* Co1 Hf3 S1 Se1 Ti3 (P6̄, hexagonal), +0.8% biaxial strain in the (0001) plane: TM DOS near EF (about ±0.2 eV) 0.605 states/eV per atom
* Au1 Mg1 Y2 (Fm3̄m, cubic): mBEEF DOS near EF (about ±0.2 eV) 0.711 states/eV per atom, ⟨vF⟩ 4.034 10⁵ m/s
* Cd5Sn3 (P4/mmm): rev-vdW-DF2 DOS near EF (about ±0.2 eV) 0.394 states/eV per atom
* CeCu3B2 (P6/mmm): SOGGA DOS near EF (about ±0.2 eV) 0.975 states/eV per atom
* Al1 Cu1 Zr1 (Imma, orthorhombic), -1.5% uniaxial strain along [010]: LDA DOS near EF (about ±0.2 eV) 1.159 states/eV per atom
* Au2 Ti1 (I4/mmm, tetragonal): r2SCAN DOS near EF (about ±0.2 eV) 0.458 states/eV per atom, ⟨vF⟩ 3.291 10⁵ m/s, spin polarisation near the Fermi level 45.16 %, largest on-site spin moment 0.440 μB
* Hf3Nb3Ir2 (Pmm2): WC+SOC DOS near EF (about ±0.2 eV) 0.849 states/eV per atom
* Pd1 Rh3 (Imm2, orthorhombic), on the lattice of Co3Pd: PBEsol DOS near EF (about ±0.2 eV) 1.433 states/eV per atom, ⟨vF⟩ 3.268 10⁵ m/s
* Nb2AlN (P63/mmc), +2.4% biaxial strain in the (10-10) plane: PBEsol+D3(BJ)-ATM DOS near EF (about ±0.2 eV) 0.298 states/eV per atom
* TaNb2W4Cu (R-3m): PBEsol DOS near EF (about ±0.2 eV) 0.567 states/eV per atom, modulus of rigidity (Hill average) 88.74 GPa, Hill-averaged Young's modulus 237.8 GPa, single-crystal elastic constant C11 381.2 GPa, single-crystal elastic constant C12 195.6 GPa, single-crystal elastic constant C13 164.4 GPa
* P5 Sn4 (C2/m, monoclinic): PBEsol DOS near EF (about ±0.2 eV) 0.435 states/eV per atom, modulus of rigidity (Hill average) 23.86 GPa, Hill-averaged Young's modulus 60.54 GPa, νH 0.268, aggregate compressional wave velocity VP 3.731 km s⁻¹, vt (polycrystal) 2.099 km s⁻¹
* Ba2 Ni3 Pt1 (R3̄m, rhombohedral): SG4 DOS near EF (about ±0.2 eV) 0.499 states/eV per atom
* Al4 Co3 Pt1 (Im3̄m, cubic): HSE06 DOS near EF (about ±0.2 eV) 0.205 states/eV per atom, spin polarisation near the Fermi level 5.40 %, largest on-site spin moment 1.426 μB
* Mg2 O1 Sc6 (Fm3̄m, cubic): AM05 DOS near EF (about ±0.2 eV) 1.091 states/eV per atom
* Co4 Ni1 Pt2 Rh1 (P4/mmm, tetragonal): HLE17 DOS near EF (about ±0.2 eV) 0.857 states/eV per atom, spin polarisation near the Fermi level -70.33 %, largest on-site spin moment 1.947 μB
* Ru7Co (Fm-3m), +1.6% biaxial strain in the (001) plane, other dimensions held: LDA DOS near EF (about ±0.2 eV) 1.081 states/eV per atom, energy difference ΔE with respect to the unstrained lattice 15.30 meV per atom, average of the two in-plane principal stresses (tension taken as positive) 11.83 GPa
* KLaRu2O6 (P4/mmm): LAK (remark: doubtful: the run may have ended in a false, metastable or unconverged electronic or spin state) DOS near EF (about ±0.2 eV) 0.667 states/eV per atom, largest on-site spin moment 0.011 μB
* Ge2 Mo1 Si4 Ta2 (C2, monoclinic): PBEsol DOS near EF (about ±0.2 eV) 0.325 states/eV per atom
* ZrRuSb (P31m): LDA DOS near EF (about ±0.2 eV) 0.496 states/eV per atom
* Ni2 Ta1 Zn3 (P4/mmm, tetragonal): r2SCAN DOS near EF (about ±0.2 eV) 0.482 states/eV per atom
* Ti5Ta4Pt (P4/mmm): PBEsol DOS near EF (about ±0.2 eV) 1.540 states/eV per atom
* Fe4 Ga5 Ni1 (P4/mmm, tetragonal): LDA (VWN) DOS near EF (about ±0.2 eV) 0.971 states/eV per atom, spin polarisation near the Fermi level -56.95 %, largest on-site spin moment 0.775 μB
* VIrRhCo (Pmmm), at 2 GPa: PBEsol DOS near EF (about ±0.2 eV) 0.608 states/eV per atom, ⟨vF⟩ 4.156 10⁵ m/s
* S4 Se1 Te1 Ti3 (P3m1, trigonal), at 8 GPa: HSE06+D3(BJ) DOS near EF (about ±0.2 eV) 0.199 states/eV per atom
* D023 Pd₃In, -0.5% biaxial strain in the (001) plane: PBEsol (remark: doubtful: the average over energy may be far from the value at the Fermi level itself, and can even change the other way) DOS near EF (about ±0.2 eV) 0.502 states/eV per atom
* Cu2 Ni1 Ta1 Ti1 (P4/nmm, tetragonal), -2.4% biaxial strain in the (110) plane: mTASK DOS near EF (about ±0.2 eV) 0.502 states/eV per atom
* Ru5 W2 (R3̄m, rhombohedral): rev-vdW-DF2 DOS near EF (about ±0.2 eV) 1.132 states/eV per atom
* Co2 Cu1 Sc4 (R3̄m, rhombohedral): r2SCAN+rVV10 DOS near EF (about ±0.2 eV) 0.641 states/eV per atom
* Cu1 Ni4 Pt3 (I4/mmm, tetragonal), at 10 GPa: PBEsol DOS near EF (about ±0.2 eV) 1.588 states/eV per atom, spin polarisation near the Fermi level -36.74 %, largest on-site spin moment 0.470 μB, orbital magnetic moment of the most magnetic element 0.016 μB
* Al4 Ce1 Ge2 Ir1 (P4/mmm, tetragonal): PBEsol (remark: doubtful: the average over energy may be far from the value at the Fermi level itself, and can even change the other way) DOS near EF (about ±0.2 eV) 1.136 states/eV per atom
* Al2AuZn3 (R-3m), on the lattice of Mg2AuZn3: PBEsol DOS near EF (about ±0.2 eV) 0.381 states/eV per atom
* Bi2 Sc1 Se4 (R3̄m, rhombohedral): r2SCAN+rVV10 DOS near EF (about ±0.2 eV) 0.411 states/eV per atom, single-crystal elastic constant C11 81.11 GPa, single-crystal elastic constant C12 29.78 GPa, single-crystal elastic constant C13 27.57 GPa, single-crystal elastic constant C33 77.56 GPa, single-crystal elastic constant C44 1.60 GPa